Calculated properties

Compound, Case, Functional, Remark, ΔE of ligand uptake [eV]
"fluorinated monoclinic HfO2(-111), with 18.3 F per nm²", "reaction Hf(acac)3* + F* + Sn(acac)2(g) → Hf(acac)4* + SnF(acac)(g) at a top Hf atom (originally bonded to already come out onto the surface, 6.3 Å from its site, and has 6 F), in a rebuilt form of the surface, 1.31 nm² cell", RPBE//r2SCAN+rVV10, "not checked against measurements; a state may be metastable; crowded by its periodic images; the surface has many rebuilt forms, and lower ones may exist; the surface is metastable, as it has a lower form", 1.65
"fluorinated α-Al₂O₃(0001), θ(F) = 15.3 nm⁻²", "reaction Al* + F* + HCOOH(g) → Al(HCOO)* + HF(g) at a top Al atom (originally bonded to 3 O and 3 F), 1.37 nm² surface cell", RPBE//r2SCAN+rVV10, not checked against measurements, 0.95
pristine monoclinic HfO₂(1̄11), "reaction Hf* + CH3OH(g) → Hf(OCH3)* + H* (on O) at a top Hf atom (originally bonded to 6 O), 1.31 nm² surface cell", rev-vdW-DF2//r2SCAN+rVV10, not checked against measurements, -1.60
fluorine-passivated β-Ga₂O₃(010) with 11.6 fluorine atoms per nm², "reaction Ga* + F* + H2O(g) → Ga(OH)* + HF(g) at a top Ga atom (originally bonded to 3 F and 2 O), 1.37 nm² surface cell", HSE06-D3(BJ)//r2SCAN+rVV10, "not checked against measurements; the surface is metastable, as it has a lower form", -0.14